{"formula": "BiO8PuY2", "sg": "Cmmm, #65", "xc": "r2SCAN shifted to the HSE06 gap", "n∞": 2.67, "electronic dielectric constant": 7.11, "RI at 589 nm": 2.50, "birefringence in the long-wavelength limit": 0.885, "double refraction for 589 nm light": 0.847, "threshold energy for direct absorption of 1 per micrometer [eV]": 0.99}
{"formula": "Li2SrZrCl8", "sg": "P-1", "xc": "r2SCAN+rVV10 shifted to the HSE06 gap", "n∞": 1.75, "electronic dielectric constant": 3.06, "RI at 589 nm": 1.78, "birefringence in the long-wavelength limit": 0.051, "double refraction for 589 nm light": 0.060, "Abbe number Vd": 29}
{"formula": "C10H21NO7Zn", "sg": "P-1", "xc": "r2SCAN+rVV10 shifted to the HSE06 gap", "n∞": 1.59, "electronic dielectric constant": 2.52, "RI at 589 nm": 1.60, "birefringence in the long-wavelength limit": 0.093, "double refraction for 589 nm light": 0.098, "Abbe number Vd": 68}
{"formula": "NaLi2CuS2", "sg": "Ibam", "xc": "r2SCAN shifted to the HSE06 gap", "n∞": 2.04, "electronic dielectric constant": 4.15, "RI at 589 nm": 2.12, "birefringence in the long-wavelength limit": 0.038, "double refraction for 589 nm light": 0.044, "Abbe number Vd": 18}
{"formula": "K2O4SnZn", "sg": "I-4, #82", "xc": "r2SCAN shifted to the HSE06 gap", "n∞": 1.76, "electronic dielectric constant": 3.09, "RI at 589 nm": 1.80, "birefringence in the long-wavelength limit": 0.036, "double refraction for 589 nm light": 0.031, "Abbe number Vd": 23}
{"formula": "Pb2Rb2SeTe2", "sg": "C2/m, #12", "xc": "r2SCAN shifted to the HSE06 gap+SOC", "n∞": 2.91, "electronic dielectric constant": 8.45, "RI at 589 nm": 2.79, "birefringence in the long-wavelength limit": 0.743, "double refraction for 589 nm light": 0.476, "threshold energy for direct absorption of 1 per micrometer [eV]": 0.98}
{"formula": "AcNa3Pm2Se6", "sg": "C2/m, #12", "xc": "r2SCAN+rVV10 shifted to the HSE06 gap", "n∞": 2.35, "electronic dielectric constant": 5.52, "RI at 589 nm": 2.51, "birefringence in the long-wavelength limit": 0.118, "double refraction for 589 nm light": 0.152, "Abbe number Vd": 11}
{"formula": "F6PbPu", "sg": "R-3m, #166", "xc": "r2SCAN shifted to the HSE06 gap", "n∞": 1.48, "electronic dielectric constant": 2.18, "RI at 589 nm": 1.49, "birefringence in the long-wavelength limit": 0.021, "double refraction for 589 nm light": 0.022, "Abbe number Vd": 37}
{"formula": "C2H2BF3IN", "sg": "P21/c, #14", "xc": "r2SCAN+rVV10 shifted to the HSE06 gap", "n∞": 1.67, "electronic dielectric constant": 2.80, "RI at 589 nm": 1.70, "birefringence in the long-wavelength limit": 0.212, "double refraction for 589 nm light": 0.233, "Abbe number Vd": 33}
{"formula": "lead bromoiodide (PbIBr)", "sg": "P3m1, #156", "xc": "r2SCAN+rVV10 shifted to the HSE06 gap", "n∞": 2.34, "electronic dielectric constant": 5.47, "RI at 589 nm": 2.49, "birefringence in the long-wavelength limit": 0.070, "double refraction for 589 nm light": 0.088, "Abbe number Vd": 12}
{"formula": "BiO6PZn2", "sg": "Pnma, #62", "xc": "r2SCAN shifted to the HSE06 gap+SOC", "n∞": 1.93, "electronic dielectric constant": 3.71, "RI at 589 nm": 1.97, "birefringence in the long-wavelength limit": 0.082, "double refraction for 589 nm light": 0.095, "Abbe number Vd": 34}
{"formula": "BaCoTeO6", "sg": "C2", "xc": "r2SCAN+U shifted to the HSE06 gap", "n∞": 2.07, "electronic dielectric constant": 4.28, "RI at 589 nm": 2.17, "birefringence in the long-wavelength limit": 0.155, "double refraction for 589 nm light": 0.207, "Abbe number Vd": 12}
{"formula": "Cl8HfLi2Sr", "sg": "P-1, #2", "xc": "r2SCAN+rVV10 shifted to the HSE06 gap", "n∞": 1.73, "electronic dielectric constant": 2.99, "RI at 589 nm": 1.76, "birefringence in the long-wavelength limit": 0.040, "double refraction for 589 nm light": 0.045, "Abbe number Vd": 35}
{"formula": "PbBiO2I", "sg": "I4mm", "xc": "r2SCAN shifted to the HSE06 gap", "n∞": 2.49, "electronic dielectric constant": 6.22, "RI at 589 nm": 2.66, "birefringence in the long-wavelength limit": 0.121, "double refraction for 589 nm light": 0.160, "Abbe number Vd": 11}
{"formula": "Li2Tl2PaSe4", "sg": "C2/m", "xc": "r2SCAN+rVV10 shifted to the HSE06 gap", "n∞": 2.53, "electronic dielectric constant": 6.40, "RI at 589 nm": 2.77, "birefringence in the long-wavelength limit": 0.118, "double refraction for 589 nm light": 0.254, "threshold energy for direct absorption of 1 per micrometer [eV]": 2.11}
{"formula": "LaNb3O9", "sg": "C2/m, #12", "xc": "r2SCAN shifted to the HSE06 gap", "n∞": 2.21, "electronic dielectric constant": 4.89, "RI at 589 nm": 2.30, "birefringence in the long-wavelength limit": 0.053, "double refraction for 589 nm light": 0.059, "Abbe number Vd": 20}
{"formula": "CuO10P2Ti2", "sg": "P21/c, #14", "xc": "r2SCAN shifted to the HSE06 gap", "n∞": 1.87, "electronic dielectric constant": 3.50, "RI at 589 nm": 1.90, "birefringence in the long-wavelength limit": 0.174, "double refraction for 589 nm light": 0.191, "Abbe number Vd": 37}
{"formula": "CuCdNp2O8", "sg": "Cmmm", "xc": "r2SCAN shifted to the HSE06 gap", "n∞": 2.21, "electronic dielectric constant": 4.90, "RI at 589 nm": 2.29, "birefringence in the long-wavelength limit": 0.264, "double refraction for 589 nm light": 0.285, "Abbe number Vd": 20}
{"formula": "O14STe4Y2", "sg": "P-1, #2", "xc": "r2SCAN shifted to the HSE06 gap", "n∞": 1.96, "electronic dielectric constant": 3.84, "RI at 589 nm": 2.00, "birefringence in the long-wavelength limit": 0.106, "double refraction for 589 nm light": 0.118, "Abbe number Vd": 31}
{"formula": "Sr2CuNpO6", "sg": "C2/m", "xc": "r2SCAN shifted to the HSE06 gap", "n∞": 2.15, "electronic dielectric constant": 4.63, "RI at 589 nm": 2.24, "birefringence in the long-wavelength limit": 0.121, "double refraction for 589 nm light": 0.168, "Abbe number Vd": 17}
{"formula": "As3Ge2Si", "sg": "C2/m, #12", "xc": "r2SCAN+rVV10 shifted to the HSE06 gap", "n∞": 3.44, "electronic dielectric constant": 11.9, "RI at 589 nm": 4.01, "birefringence in the long-wavelength limit": 0.074, "double refraction for 589 nm light": 0.253, "threshold energy for direct absorption of 1 per micrometer [eV]": 1.54}
{"formula": "Ac3CeK4O8", "sg": "R-3m, #166", "xc": "r2SCAN+U shifted to the HSE06 gap", "n∞": 1.81, "electronic dielectric constant": 3.27, "RI at 589 nm": 1.84, "birefringence in the long-wavelength limit": 0.076, "double refraction for 589 nm light": 0.082, "threshold energy for direct absorption of 1 per micrometer [eV]": 4.13}
{"formula": "Ce3NpS8Tl4", "sg": "R-3m, #166", "xc": "r2SCAN+rVV10 shifted to the HSE06 gap", "n∞": 2.44, "electronic dielectric constant": 5.97, "RI at 589 nm": 2.59, "birefringence in the long-wavelength limit": 0.043, "double refraction for 589 nm light": 0.080, "threshold energy for direct absorption of 1 per micrometer [eV]": 2.44}
{"formula": "B2CoO16S4", "sg": "P21/c, #14", "xc": "r2SCAN+U shifted to the HSE06 gap", "n∞": 1.60, "electronic dielectric constant": 2.57, "RI at 589 nm": 1.62, "birefringence in the long-wavelength limit": 0.026, "double refraction for 589 nm light": 0.027, "Abbe number Vd": 78}